Simulation summary

r2SCAN+rVV10 predicts that rocksalt-structured AlN with substitutional B at a cation fraction of 2.08% (stress-free, one quasi-random Al47BN48 cell) has an effective coordination number of Al of 5.9, a mean bond length of Al of 2.016 Å, an effective coordination number of B of 3.0, a mean bond length of B of 1.505 Å, an effective coordination number of N of 5.6 and a mean bond length of N of 1.982 Å.